Simulation summary

Zr$_5$Ge$_3$ (P6$_3$/mcm), Si atom occupying a Ge lattice site (Si$_\text{Ge}$), 1 in 12 / r²SCAN / lattice constant a: 8.074 Å / lattice constant c: 5.616 Å / mean distance from the doped site to its 11 nearest neighbours: 2.943 Å / change in volume per atom: -0.237 %
Nb$_2$Pd$_4$InGa (Pmmm), Li atom occupying a Pd lattice site (Li$_\text{Pd}$), 1 in 16 / SOGGA (remark: doubtful: it includes the strain energy of another functional's geometry) / substitution energy: 1.00 eV
SnI$_2$O$_6$F$_2$ (P2$_1$), neutral missing F atom (V$_\text{F}$) (site 2 of 2), 44-atom cell / r²SCAN+D3(BJ) / mean outward shift of the defect site's first shell of neighbours: -0.100 Å / largest shift of a host atom: 0.164 Å
Hf$_4$Bi$_5$Sb$_3$ (Fmm2) / r²SCAN+SOC / formation energy: -0.17 eV/atom
La$_2$Ni$_3$Pd$_4$ (Fmmm) / WC / density of states within about 0.4 eV of the Fermi level: 0.921 states/eV per atom
TiAgIn(001) (C2/m), 9.6 Å film / WC (remark: doubtful: a label or description may not fit the structure that was computed) / density of states within about 0.2 eV of the Fermi level: 0.749 states/eV per atom / spin polarisation near the Fermi level: 4.20 % / largest spin moment on one atom: 1.090 μB
Ti$_2$Nb$_2$CN$_3$ (C2/m), O atom occupying a N lattice site (O$_\text{N}$) (next to 3 Nb and 3 Ti), 16.7% O / r²SCAN / density of states within about 0.4 eV of the Fermi level: 0.346 states/eV per atom
In$_2$PSb(110) (Amm2), 6.4 Å film / GGA-PBEsol / mean distance to the nearest neighbour: 2.709 Å / distance between the film's outermost nuclei: 5.491 Å / shortest distance between two atoms: 2.528 Å
CoNi$_2$Al$_4$(0001) (R-3m), 6.5 Å film / r²SCAN+rVV10 / density of states within about 0.2 eV of the Fermi level: 0.272 states/eV per atom
CaGeO3 (C2/c), (001) surface, 8.0 Å film / GGA-PBEsol / surface energy: 0.98 J/m2
Pb$_4$CdS$_5$(110) (I4), 19.4 Å film / HSE / mean distance to the nearest neighbour: 2.684 Å / distance between the film's outermost nuclei: 17.91 Å / shortest distance between two atoms: 2.503 Å
MgYPt$_2$Si$_2$ (P-3m1) / GGA-PBEsol / bulk modulus: 134 GPa